Computed values

With PBEsol, we obtain for Hf5ZrN6 (P2/m) (+2% biaxial strain in the (001) plane, other dimensions held) a density of states within about 0.4 eV of the Fermi energy of 0.295 states/eV per atom, a total energy per atom referenced to zero strain of 17.73 meV/atom and an avg. in-plane stress (+ = tension) of 12.11 GPa.
Calculations on Chevrel-phase Mo₆AgS₈ (+1.5% uniaxial strain along [1-100]) with PBE (remark: doubtful) yield a density of states within about 0.4 eV of the Fermi energy of 0.546 states/eV per atom.
Calculations on YGdCuO4 (Cmcm) (on the lattice of LaGdCuO4) with PBEsol yield a density of states within about 0.4 eV of the Fermi energy of 0.124 states/eV per atom, a spin polarisation in the vicinity of the Fermi level of 5.46 % and a maximum site-projected spin moment of 6.793 μ_B.
With r2SCAN, we obtain for In₆PAs₂Sb₃ (Cm, #8) (+0.5% biaxial strain in the (100) plane) a density of states within about 0.4 eV of the Fermi energy of 0.401 states/eV per atom, a total energy per atom referenced to zero strain of 0.352 meV/atom and an avg. in-plane stress (+ = tension) of 0.501 GPa.
Calculations on Pb₃Si₃C₄Ge₂ (P3m1, #156) (-2% uniaxial strain along [1-100]) with rev-vdW-DF2 yield a density of states within about 0.4 eV of the Fermi energy of 0.186 states/eV per atom, a total energy per atom referenced to zero strain of 2.961 meV/atom and a longitudinal stress in uniaxial tension (+) or compression (−) of -2.851 GPa.
With WC, we obtain for OsAl2 (Immm) a density of states within about 0.4 eV of the Fermi energy of 0.672 states/eV per atom and a maximum site-projected spin moment of 0.000 μ_B.
With r2SCAN, we obtain for V₆CN₅ (P2/m, #10) (+1% biaxial strain in the (001) plane) a density of states within about 0.4 eV of the Fermi energy of 0.787 states/eV per atom, a total energy per atom referenced to zero strain of 3.220 meV/atom and an avg. in-plane stress (+ = tension) of 5.855 GPa.
Calculations on TaW₃S₆Te₂ (P3m1, #156) (+0.75% uniaxial strain along [1-100]) with r2SCAN (remark: doubtful) yield a density of states within about 0.4 eV of the Fermi energy of 0.225 states/eV per atom.
With WC, we obtain for tin (Pm-3m, #221) a density of states within about 0.4 eV of the Fermi energy of 0.554 states/eV per atom.
With r2SCAN, we obtain for ordered Cu₂Sn₀.₅Si₀.₅O₄ (P2/m, #10) a density of states within about 0.4 eV of the Fermi energy of 0.492 states/eV per atom.
Calculations on Mo2CrN3 (R-3c) with PBEsol yield a density of states within about 0.4 eV of the Fermi energy of 0.634 states/eV per atom and a relative energy E_rel (reference: R-3 ordering) of 13.21 meV/atom.
With PBE, we obtain for Ta2NS (Amm2) (+2.4% uniaxial strain along [010], other dimensions held) a density of states within about 0.4 eV of the Fermi energy of 0.444 states/eV per atom.
Calculations on TaNbAl4 (P2) with optB86b-vdW yield a density of states within about 0.4 eV of the Fermi energy of 0.740 states/eV per atom.
Calculations on TiW5N6 (P-31m) with PBE yield a density of states within about 0.4 eV of the Fermi energy of 0.439 states/eV per atom.
Calculations on La₄BiSb (Cmmm, #65) with r2SCAN+SOC yield a density of states within about 0.4 eV of the Fermi energy of 1.043 states/eV per atom.
Calculations on Mo₂VReS₈ (Pmm2, #25) (+2.4% biaxial strain in the (010) plane, other dimensions held) with r2SCAN+D3(BJ) yield a density of states within about 0.4 eV of the Fermi energy of 0.355 states/eV per atom, a total energy per atom referenced to zero strain of 14.65 meV/atom and an avg. in-plane stress (+ = tension) of 5.685 GPa.